First-principles data

Compound  Symmetry  Theory  Remark  Result
rhombohedral Al$_{4}$LiMgO$_{16}$V$_{6}$  R3m, rhombohedral  r²SCAN  the magnetic order is undecided  maximum local moment m$_{max}$ 1.70 Bohr magnetons; magnetization 0.21 T; unsigned degree of spin polarisation at E$_{F}$ 100 %; energy change from FM to the most stable non-FM ordering -66 meV per magnetic atom
orthorhombic CoFeSi$_{4}$Tc$_{2}$Th$_{2}$  Ibam, orthorhombic  r²SCAN  -  maximum local moment m$_{max}$ 1.77 Bohr magnetons; magnetization 0.00 T; unsigned degree of spin polarisation at E$_{F}$ 0.00 %
triclinic Cl$_{24}$H$_{88}$O$_{40}$Sn$_{3}$Xe  P$\bar{1}$, triclinic  r2SCAN+rVV10  the magnetic order is undecided  maximum local moment m$_{max}$ 0.35 Bohr magnetons; magnetization 0.01 T
rhombohedral Cu$_{3}$HfO$_{12}$Ta$_{3}$  R$\bar{3}$, rhombohedral  r²SCAN  the magnetic order is undecided  maximum local moment m$_{max}$ 0.50 Bohr magnetons; magnetization 0.11 T; unsigned degree of spin polarisation at E$_{F}$ 100 %; energy change from FM to the most stable non-FM ordering 2 meV per magnetic atom
monoclinic Cr$_{3}$MnO$_{6}$  P2$_{1}$, monoclinic  r2SCAN+U  the magnetic order is undecided  maximum local moment m$_{max}$ 3.36 Bohr magnetons; magnetization 0.12 T; energy change from FM to the most stable non-FM ordering -31 meV per magnetic atom
orthorhombic BaCePd$_{2}$  Pmmn, orthorhombic  r²SCAN  the magnetic order is undecided  maximum local moment m$_{max}$ 1.02 Bohr magnetons; magnetization 0.13 T; unsigned degree of spin polarisation at E$_{F}$ 20 %; energy change from FM to the most stable non-FM ordering 0.0 meV per magnetic atom
monoclinic Na$_{6}$O$_{8}$V  P2$_{1}$/m, monoclinic  r²SCAN  the magnetic order is undecided  maximum local moment m$_{max}$ 0.18 Bohr magnetons; magnetization 0.06 T; energy change from FM to the most stable non-FM ordering 0.0 meV per magnetic atom
triclinic Co$_{4}$Cr$_{2}$O$_{16}$Sc$_{3}$V$_{3}$  P1, triclinic  r²SCAN  -  maximum local moment m$_{max}$ 2.50 Bohr magnetons; magnetization 0.00 T; energy change from FM to the most stable non-FM ordering -62 meV per magnetic atom
triclinic Ca$_{13}$O$_{48}$Pb$_{2}$Tc$_{2}$Ti$_{15}$  P1, triclinic  r²SCAN  -  maximum local moment m$_{max}$ 2.18 Bohr magnetons; magnetization 0.08 T
tetragonal NbO$_{4}$Si  I4$_{1}$/amd, tetragonal  r²SCAN  -  maximum local moment m$_{max}$ 0.54 Bohr magnetons; magnetization 0.00 T; energy change from FM to the most stable non-FM ordering -13 meV per magnetic atom
monoclinic Ca$_{2}$O$_{6}$OsSc  P2$_{1}$/c, monoclinic  r²SCAN  -  maximum local moment m$_{max}$ 1.35 Bohr magnetons; magnetization 0.00 T; energy change from FM to the most stable non-FM ordering -50 meV per magnetic atom
cubic Laves phase Co$_{2}$Zr  -  r²SCAN  -  maximum local moment m$_{max}$ 1.39 Bohr magnetons; magnetization 0.56 T; unsigned degree of spin polarisation at E$_{F}$ 33 %; energy change from FM to the most stable non-FM ordering 47 meV per magnetic atom
Mn₆B₅C  Amm2  r²SCAN  -  maximum local moment m$_{max}$ 2.43 Bohr magnetons; magnetization 1.59 T; unsigned degree of spin polarisation at E$_{F}$ 8 %; energy change from FM to the most stable non-FM ordering 7 meV per magnetic atom
orthorhombic CsO$_{5}$Ti$_{3}$  Cmcm, orthorhombic  r²SCAN  -  maximum local moment m$_{max}$ 0.47 Bohr magnetons; magnetization 0.00 T; unsigned degree of spin polarisation at E$_{F}$ 0.00 %; energy change from FM to the most stable non-FM ordering -19 meV per magnetic atom
monoclinic Cl$_{6}$Cu$_{2}$Re  P2$_{1}$/c, monoclinic  r2SCAN+rVV10  -  maximum local moment m$_{max}$ 1.72 Bohr magnetons; magnetization 0.00 T; energy change from FM to the most stable non-FM ordering -31 meV per magnetic atom
tetragonal InVW$_{8}$  I4/mmm, tetragonal  r²SCAN  -  maximum local moment m$_{max}$ 1.41 Bohr magnetons; magnetization 0.00 T; unsigned degree of spin polarisation at E$_{F}$ 0.00 %; energy change from FM to the most stable non-FM ordering -8 meV per magnetic atom
tetragonal Ca$_{4}$GdNO$_{4}$  I4/m, tetragonal  r²SCAN  the magnetic order is undecided  maximum local moment m$_{max}$ 6.88 Bohr magnetons; magnetization 0.57 T; energy change from FM to the most stable non-FM ordering 0.0 meV per magnetic atom
triclinic As$_{12}$H$_{14}$Mn$_{13}$O$_{38}$  P$\bar{1}$, triclinic  r2SCAN+U+rVV10  the magnetic order is undecided  maximum local moment m$_{max}$ 4.28 Bohr magnetons; magnetization 0.05 T; energy change from FM to the most stable non-FM ordering -5 meV per magnetic atom
cubic CoLa$_{16}$Te$_{15}$  Im$\bar{3}$m, cubic  r2SCAN+rVV10  -  maximum local moment m$_{max}$ 1.18 Bohr magnetons; magnetization 0.00 T; unsigned degree of spin polarisation at E$_{F}$ 0.00 %; energy change from FM to the most stable non-FM ordering -35 meV per magnetic atom
orthorhombic BFeGa  Pmma, orthorhombic  r²SCAN  -  maximum local moment m$_{max}$ 1.71 Bohr magnetons; magnetization 0.00 T; unsigned degree of spin polarisation at E$_{F}$ 0.00 %; energy change from FM to the most stable non-FM ordering -17 meV per magnetic atom
Cr2Mn2SiB4  Immm  r²SCAN  the magnetic order is undecided  maximum local moment m$_{max}$ 2.20 Bohr magnetons; magnetization 0.61 T; unsigned degree of spin polarisation at E$_{F}$ 1 %; energy change from FM to the most stable non-FM ordering 3 meV per magnetic atom
rhombohedral InTe$_{2}$Ti  R$\bar{3}$m, rhombohedral  r2SCAN+rVV10  -  maximum local moment m$_{max}$ 1.06 Bohr magnetons; magnetization 0.00 T; unsigned degree of spin polarisation at E$_{F}$ 0.00 %; energy change from FM to the most stable non-FM ordering -6 meV per magnetic atom
triclinic Cd$_{8}$Hg$_{2}$LiRuS$_{12}$  P1, triclinic  r2SCAN+rVV10  -  maximum local moment m$_{max}$ 0.50 Bohr magnetons; magnetization 0.00 T; energy change from FM to the most stable non-FM ordering -10 meV per magnetic atom
rhombohedral Al$_{3}$CdGa$_{35}$N$_{39}$  R3, rhombohedral  r²SCAN  the magnetic order is undecided  maximum local moment m$_{max}$ 0.08 Bohr magnetons; magnetization 0.01 T; unsigned degree of spin polarisation at E$_{F}$ 51 %